DFT results

amorphous In-Ga-Zn oxide (In:Ga:Zn = 1:4:1), O atom (bonded to 1 In, 2 Ga and 1 Zn; 2.82 Å from the defect) at interstitial H (charge -1; as H on metal; nearest metals In at 1.9 Å, In at 2.1 Å, Ga at 2.8 Å, In at 3.0 Å and Ga at 3.0 Å) / r²SCAN (remark: such values missed their lab check; a learned potential made the glass; usually not the lowest form at this charge; the sign means little, as η is near 1) / ¹⁷O quadrupolar coupling constant C_Q: -3.16 MHz / η (EFG): 0.93
La-doped rutile TiO<sub>2</sub> with 2 La replacing Ti and 1 O vacancy per 8 formula units, lowest arrangement found, (001) film at 0% biaxial strain, space group P1, the ideal rutile cell's axes a ≤ b / r²SCAN+rVV10 (remark: this method missed its lab check; the rutile cell is partly reconstructed; r2SCAN+rVV10 missed a lab check of how strain shifts anatase's soft mode; undoped rutile TiO2 comes out much too soft) / soft-mode frequency along the b axis: 221 1/cm / soft-mode frequency along the c axis: 208 1/cm / soft-mode fraction of the ionic dielectric constant along c: 0.12
diamond-cubic Ge, pair made of substitutional C and substitutional In (C<sub>Ge</sub>–In<sub>Ge</sub>), at the measured lattice, charge -1, atom: C with 3 Ge at 2.05 to 2.06 Å and 1 In at 2.27 Å, part of the defect / r²SCAN ΔSCF (remark: such values missed their lab check; one k-point can split like atoms by about 0.3 eV) / C 1s binding energy minus that of carbon substituting for germanium in charge state 0: -0.74 eV / initial-state C 1s binding-energy shift with respect to the C_Ge defect with charge 0: -0.78 eV / final-state contribution to the C 1s core-level shift relative to C on the Ge site in charge state 0: 0.04 eV
amorphous InGaZnO_x (In/Ga/Zn molar ratio 1/3/6), Zn atom (neighbours O at 1.86, 1.92, 1.98 and 1.99 Å; nearest metal Zn at 2.98 Å; 2.44 Å from the defect) at interstitial H (charge +1; as a hydroxyl; nearest metals Zn at 2.4 Å, Zn at 2.4 Å, Zn at 2.5 Å, Ga at 2.6 Å and Zn at 2.6 Å) / r²SCAN (remark: not checked against measurements; a learned potential made the glass; without the cell's charged background, about 0.2 eV higher per unit of positive charge; with the core hole its sign may differ) / Zn 1s BE shift (initial state only) vs. mean Zn BE of the defect-free film: -0.22 eV / initial-state ΔBE(Zn 1s) vs. the same atom without the defect: -0.46 eV